Simulation summary

1. Li2CuSb (#216): rev-vdW-DF2 theoretical energy gap 0.48 eV
2. NaCaLaH6 (#143): DFT-PBEsol theoretical energy gap 2.93 eV
3. ZnTl2Se4 (I-42m): DFT (LDA) theoretical energy gap 0.00 eV
4. Hf2PbGeO8 (#35): HSE03 theoretical energy gap 2.65 eV
5. CdZn3Hg2S5Se (#8), +2.4% biaxial strain in the (001) plane: DFT-HSE06 theoretical energy gap 1.37 eV
6. CsOsF6 (caesium hexafluoroosmate(V)) (#148): vdW-DF-cx theoretical energy gap 1.23 eV
7. WHfMoO6 (#149): DFT-r2SCAN theoretical energy gap 0.00 eV
8. CoNi7 (Fm-3m), on the lattice of CoIr7: DFT-r2SCAN theoretical energy gap 0.00 eV